When Ag1 Cl6 Cs1 Pu1 (P-31c, No. 163) is calculated with r2SCAN+rVV10, the magnetisation is 0.15 T.
When C26H28CoN6O8 (P-1, No. 2) is calculated with r2SCAN+rVV10, the magnetisation is 0.055 T.
When Cl6 Na1 Pu1 Tl1 (P-31c, No. 163) is calculated with r2SCAN+rVV10, the magnetisation is 0.17 T.
We ran r2SCAN+U on LiTi2O4 (P2/m) and found that its magnetisation is 0.073 T and its spin polarisation at Fermi level is 38 %.
When Cu2 Pd8 V1 (C2/m, No. 12) is calculated with r²SCAN, the magnetisation is 0.072 T and the spin polarisation at Fermi level is 50 %.
When Au1 Te4 V1 (P21/c, No. 14) is calculated with r2SCAN+rVV10, the magnetisation is 0.16 T and the spin polarisation at Fermi level is 62 %.
We ran r²SCAN on CuMg2V2O8 (P21/c) and found that its magnetisation is 0.082 T.
When As2 Cs1 Np1 O8 (P-3, No. 147) is calculated with r²SCAN, the magnetisation is 0.10 T.
When Ba1 Br6 Na1 Np1 (P-31c, No. 163) is calculated with r2SCAN+rVV10, the magnetisation is 0.14 T.
We ran r2SCAN+U on NaFeTc2O8 (C2/m) and found that its magnetisation is 0.20 T and its spin polarisation at Fermi level is -100 %.
We ran r2SCAN+U on Co1 F6 Na1 Rh1 (P312, No. 149) and found that its magnetisation is 0.30 T.
We ran r2SCAN+U on Cr1 F6 Ga1 (R-3, No. 148) and found that its magnetisation is 0.38 T.
When Pd14 Pt1 Te1 (Amm2, No. 38) is calculated with r²SCAN, the magnetisation is 0.17 T and the spin polarisation at Fermi level is -50 %.
We ran r2SCAN+U on Mn2 O9 P2 Ra1 (C2, No. 5) and found that its magnetisation is 0.49 T.
When Hf5 Mn6 Nb1 (Immm, No. 71) is calculated with r²SCAN, the magnetisation is 0.82 T and the spin polarisation at Fermi level is -24 %.
When Np3 O12 Pt1 Tl2 (R-3m, No. 166) is calculated with r²SCAN, the magnetisation is 0.037 T.
When Al3 Mn4 V1 (P4/mmm, No. 123) is calculated with r²SCAN, the magnetisation is 1.14 T and the spin polarisation at Fermi level is -19 %.
We ran r²SCAN on Mg1 O6 Pa1 U1 (P-31c, No. 163) and found that its magnetisation is 0.096 T.
We ran r2SCAN+U+rVV10 on vanadium(IV) oxybromide (VOBr2) (Immm, No. 71) and found that its magnetisation is 0.14 T.
When Co6 Ni5 Rh1 (Cmmm, No. 65) is calculated with r²SCAN, the magnetisation is 1.40 T and the spin polarisation at Fermi level is -62 %.
When Am1 Ge1 Na1 O4 (Pnma, No. 62) is calculated with r²SCAN, the magnetisation is 0.68 T.
We ran r2SCAN+U+rVV10 on Cu2AuBr8 (C2/m) and found that its magnetisation is 0.035 T.
We ran r²SCAN on Bi2 Ca1 Np1 O8 (Cmmm, No. 65) and found that its magnetisation is 0.072 T and its spin polarisation at Fermi level is 27 %.
When N1 Sn2 Sr6 (P-3m1, No. 164) is calculated with r²SCAN, the magnetisation is 0.040 T.
When Al1 Co1 Rh2 (P4/mmm, No. 123) is calculated with r²SCAN, the magnetisation is 0.70 T and the spin polarisation at Fermi level is -72 %.
When K3LiPu2S6 (C2/m) is calculated with r2SCAN+rVV10, the magnetisation is 0.31 T.
When Mn4 Se8 Sn1 (R-3m, No. 166) is calculated with r²SCAN, the magnetisation is 0.52 T and the spin polarisation at Fermi level is 96 %.
When In3 Mn2 Zr3 (P-62m, No. 189) is calculated with r²SCAN, the magnetisation is 0.31 T and the spin polarisation at Fermi level is 5 %.
We ran r2SCAN+U on SrLaCoFeO6 (Cm) and found that its magnetisation is 0.61 T.
When Eu1 F7 Rb3 (Cm, No. 8) is calculated with r²SCAN, the magnetisation is 0.25 T.
We ran r²SCAN on Cs1 F12 Hg3 Na4 (Im-3, No. 204) and found that its magnetisation is 0.039 T and its spin polarisation at Fermi level is -100 %.
When F6 Mn1 Ni1 (R-3, No. 148) is calculated with r2SCAN+U, the magnetisation is 0.64 T. In experiments on it, the saturation moment per atom is 0.569 μB (LiSbF6 type, 4.2 K, magnetization vs 1/H).